At the ωB97M-V/C-PCM//B3LYP-D4 level, Si-P bond breaking in the cluster Si(OH)3-PH2, modelling phosphorus-doped silicon, by OH⁻ in aqueous solution (plus 3 explicit H2O, etchant conc. 1 M, proceeding associatively) (remark: this method missed its lab check; in ωB97M-V/SMD it lies below a neighboring minimum, so is no barrier from that side) shows a Gibbs energy of the second transition state relative to the separated reactants (Si-P breaks, 25 °C) of -1.8 kJ/mol.

At the PBE0-D3(BJ)/SMD//B3LYP-D4 level, the splitting of the silicon–oxygen bond in Si(OH)F2-OH by an F⁻ ion in water (plus 3 explicit H2O, etchant conc. 1 M, proceeding associatively) (remark: this method missed its lab check; in ωB97M-V/SMD it lies below a neighboring minimum, so is no barrier from that side) shows a Gibbs energy of the second transition state relative to the separated reactants (2 H transfers, 25 °C) of 57.0 kJ/mol and a Gibbs energy of the third transition state relative to the separated reactants (Si-O breaks and H transfer, 25 °C) of 61.2 kJ/mol.

According to ωB97M-V/SMD//B3LYP-D4, aqueous-phase In–O bond scission in the In2O3 cluster model In(OH)2(H2O)-OIn(OH)2(H2O) by HO2⁻ without O–O cleavage in the anion (3 additional explicit water molecules, 1 M etchant, pathway in which the metal first binds the incoming group) (remark: this method missed its lab check; in ωB97M-V/SMD it lies below a neighboring minimum, so is no barrier from that side; includes the metal's uptake of water; the metal may hold too few waters; forms with a further bridge, which can be much lower, were left out) has a Gibbs energy of the second transition state relative to the separated reactants (H transfer, 25 °C) of -72.8 kJ/mol.

At the PBE0-D3(BJ)/SMD//B3LYP-D4 level, the aqueous cleavage of the Si-O bond of Si(OH)F2-OH by F⁻ with NH4⁺ (3 further explicit waters, etchant at 1 mol/L, its parts already together, associative path) (remark: this method missed its lab check; in ωB97M-V/SMD it lies below a neighboring minimum, so is no barrier from that side) shows a Gibbs energy of the second transition state relative to the separated reactants (2 H transfers, 25 °C) of 24.5 kJ/mol.

According to PBE0-D3(BJ)/SMD//B3LYP-D4, Al–N bond cleavage in Al(OH)F(H2O)-NHAl(OH)2(H2O) (a cluster model of AlN) by H3PO4 in aqueous solution (3 additional explicit water molecules, 1 M etchant, pathway in which the metal first binds the incoming group) (remark: this method missed its lab check; no saddle was found, so a constrained structure stands in for it; includes the metal's uptake of water; the metal may hold too few waters; forms with a further bridge, which can be much lower, were left out) has a Gibbs energy of the second transition state relative to the separated reactants (Al-N breaks, 25 °C) of -6.3 kJ/mol.

According to ωB97M-V/SMD//B3LYP-D4, the aqueous cleavage of the Ga-As bond of Ga(OH)2(H2O)-AsH2 (a cluster model of GaAs) by water (no further explicit waters, etchant at 1 mol/L, hydrolysis) (remark: this method missed its lab check; includes the metal's uptake of water; the metal may hold too few waters) has a Gibbs energy of the second transition state relative to the separated reactants (Ga-As breaks, 25 °C) of 30.4 kJ/mol.

At the ωB97M-V/C-PCM//B3LYP-D4 level, the aqueous oxidation of the Al-N bond of AlCl2(H2O)-NH2 (a cluster model of AlN) by H2O2 (3 further explicit waters, etchant at 1 mol/L, multistep oxidation) (remark: this method missed its lab check; probably too high, as this functional overestimates saddles with a long O-O bond; includes the metal's uptake of water; the metal may hold too few waters) shows a Gibbs energy of the second transition state relative to the separated reactants (N-O forms, Al-N breaks, O-O breaks and 2 H transfers, 25 °C) of 153.3 kJ/mol.

At the ωB97M-V/C-PCM//B3LYP-D4 level, the splitting of the Si–F bond in Si(SiH3)3–F (a cluster mimicking Si after halogen-based etching) by molecular water under aqueous conditions (microsolvated by 6 additional waters, in pure water, associative channel) (remark: this method missed its lab check; no saddle was found, so a constrained structure stands in for it) shows a Gibbs energy of the second transition state relative to the separated reactants (Si-F breaks, 25 °C) of 80.3 kJ/mol.

At the PBE0-D3(BJ)/SMD//B3LYP-D4 level, H3PO4-assisted hydrolysis of the Si–N bond in the SiCN cluster model Si(OH)3-N(CH3)SiH3 in aqueous solution (plus 3 explicit H2O, etchant conc. 1 M, proceeding associatively) (remark: this method missed its lab check; in ωB97M-V/SMD it lies below a neighboring minimum, so is no barrier from that side) shows a Gibbs energy of the second transition state relative to the separated reactants (H transfer, 25 °C) of 12.3 kJ/mol and a Gibbs energy of the third transition state relative to the separated reactants (Si-N breaks, 25 °C) of 20.3 kJ/mol.

At the LC-ωPBE-D3(BJ)/SMD//B3LYP-D4 level, the aqueous cleavage of the Si-Si bond of SiH2F-SiH3 (a cluster model of silicon) by water (helped by H3PO4) (3 further explicit waters, etchant at 1 mol/L, associative path) (remark: this method missed its lab check; the vibrations don't confirm a saddle) shows a Gibbs energy of the second transition state relative to the separated reactants (Si-Si breaks, 25 °C) of 115.8 kJ/mol.

At the r2SCAN-D4/SMD//B3LYP-D4 level, the aqueous cleavage of the Sn-O bond of Sn(CH3)2(OH)-OSn(OH)2CH3 (a cluster model of a tin-oxo resist) by H2O2 (keeping its O-O bond) (3 further explicit waters, etchant at 1 mol/L, a path on which the metal first binds the new group) (remark: this method missed its lab check; no saddle was found, so a constrained structure stands in for it; includes the metal's uptake of water; the metal may hold too few waters; forms with a further bridge, which can be much lower, were left out) shows a Gibbs energy of the second transition state relative to the separated reactants (Sn-O breaks, 25 °C) of 0.3 kJ/mol.

According to PBE0-D3(BJ)/SMD//B3LYP-D4, the cleavage of the Si–Cl bond in the Si(SiH3)3–Cl cluster model of halogen-etched silicon by OH⁻ in aqueous solution (plus 4 explicit H2O, etchant conc. 1 M, proceeding associatively) (remark: this method missed its lab check; in ωB97M-V/SMD it lies below a neighboring minimum, so is no barrier from that side) has a Gibbs energy of the second transition state relative to the separated reactants (Si-Cl breaks and 2 H transfers, 25 °C) of 9.9 kJ/mol.